Computed values

Calculations on interstitial H near the interface of SiO2 on relaxed Si0.25Ge0.75(001) (1.0 Å into the amorphous SiO2 from interface 2, bonded to 1 Ge + 1 Si at charge +1, bonded to 1 Si at charge -1) with TASK (remark: one site in one model; one charge is only metastable; its depth differs with its charge; the same calculation in HSE06 missed its lab check) yield a thermodynamic charge-state transition energy (0/-1) from the valence band top of Si0.25Ge0.75 of -0.11 eV.